1. zinc-blende GaSb (space group F-43m), Si on Sb's site next to a vacancy of Sb, charge +2, Cs symmetry, atom: the defect's Si, with 4 Ga as neighbours: DFT (r2SCAN) Einstein frequency along the stiffest axis (all other atoms fixed) 345 1/cm, single-atom vibrational frequency along the axis of intermediate stiffness with all other atoms frozen 333 1/cm, Einstein wavenumber along the softest principal axis (all other atoms fixed) 282 1/cm
2. β-Ga2O3 (space group C2/m), Be on Ga's site next to interstitial Li, charge 0, at a 4-fold site of Ga, Cs symmetry, atom: the defect's Li, with 4 O, 1 Ga and 1 Be as neighbours: DFT (r2SCAN) Einstein frequency along the stiffest axis (all other atoms fixed) 785 1/cm, single-atom vibrational frequency along the axis of intermediate stiffness with all other atoms frozen 452 1/cm, Einstein wavenumber along the softest principal axis (all other atoms fixed) 346 1/cm
3. cubic O3Sc2 (space group Ia-3, no. 206), V_O-H_i complex, charge 0, C1 symmetry, atom: the defect's H, with 4 Sc as neighbours: DFT (r2SCAN) (remark: the H fills the vacancy) Einstein frequency along the stiffest axis (all other atoms fixed) 1286 1/cm, single-atom vibrational frequency along the axis of intermediate stiffness with all other atoms frozen 984 1/cm, Einstein wavenumber along the softest principal axis (all other atoms fixed) 664 1/cm
4. HfO4Zr (space group Pc, no. 7), Mg_Hf, polar orthorhombic phase, Hf and Zr in alternate (001) planes, charge -2, C1 symmetry, atom: the defect's Mg, with 7 O as neighbours: DFT (r2SCAN) Einstein frequency along the stiffest axis (all other atoms fixed) 313 1/cm, single-atom vibrational frequency along the axis of intermediate stiffness with all other atoms frozen 274 1/cm, Einstein wavenumber along the softest principal axis (all other atoms fixed) 252 1/cm
5. monoclinic O2Zr (space group P2_1/c, no. 14), Al_Zr-Si_Zr complex, charge -1, C1 symmetry, atom: the defect's Si, with 4 O as neighbours: DFT (r2SCAN) Einstein frequency along the stiffest axis (all other atoms fixed) 665 1/cm, single-atom vibrational frequency along the axis of intermediate stiffness with all other atoms frozen 631 1/cm, Einstein wavenumber along the softest principal axis (all other atoms fixed) 531 1/cm
6. wurtzite GaN (space group P63mc), Be on Ga's site next to Mn on Ga's site, charge +1, Cs symmetry, atom: the defect's Be, with 3 N as neighbours: DFT (r2SCAN) Einstein frequency along the stiffest axis (all other atoms fixed) 629 1/cm, single-atom vibrational frequency along the axis of intermediate stiffness with all other atoms frozen 619 1/cm, Einstein wavenumber along the softest principal axis (all other atoms fixed) 396 1/cm
7. wurtzite AlN, B_Al-V_N complex, charge +2, Cs symmetry, atom: the defect's B, with 3 N as neighbours: DFT (r2SCAN) Einstein frequency along the stiffest axis (all other atoms fixed) 816 1/cm, single-atom vibrational frequency along the axis of intermediate stiffness with all other atoms frozen 809 1/cm, Einstein wavenumber along the softest principal axis (all other atoms fixed) 660 1/cm
8. 4H-SiC (space group P63mc), B on Si's site next to S on C's site, 4H polytype, charge 0, C3v symmetry, atom: the defect's B, with 3 C and 1 S as neighbours: DFT (r2SCAN) Einstein frequency along the stiffest axis (all other atoms fixed) 682 1/cm, single-atom vibrational frequency along the axis of intermediate stiffness with all other atoms frozen 676 1/cm, Einstein wavenumber along the softest principal axis (all other atoms fixed) 551 1/cm